With r2SCAN+rVV10, we obtain for La2YBi3 [I4/mmm, tetragonal] an electron occupation of the 5d subshell per lanthanum atom of 2.0, an electron occupation of the 4f subshell per lanthanum atom of 0.2, a mean energy of the filled lanthanum 4f states measured from the Fermi level of -1.26 eV, an electron occupation of the 4d subshell per yttrium atom of 1.8, an electron occupation of the 6s subshell per bismuth atom of 1.6 and a mean energy of the filled bismuth 6s states measured from the Fermi level of -10.39 eV.
With DFT (r2SCAN), we obtain for Sr2Mg12Ag7 [P-6, hexagonal] a worst-axis resistivity scaling figure of merit ρ_0 × λ of 19.3 ×10⁻¹⁶ Ω m².